TiAl2 in #59, (010) surface, 7.5 Å film | r²SCAN | average distance from each atom to its closest neighbor 2.756 Å | geometric slab thickness excluding atomic radii 5.672 Å | shortest interatomic distance 2.741 Å
Mg4Pd2Sn5 in #10, neutral Mg self-interstitial, 33-atom cell, from the pure elements | GGA-PBEsol | formation energy 0.85 eV
V2Pd in #227, neutral missing vanadium atom, 24-atom cell | r²SCAN | mean outward displacement of first-shell atoms from the defect site -0.185 Å | maximum host-atom displacement 0.208 Å
Sr2AuGa4Ge3 in #115 | r²SCAN+SOC | density of states within about 0.4 eV of the Fermi energy 0.287 states/eV per atom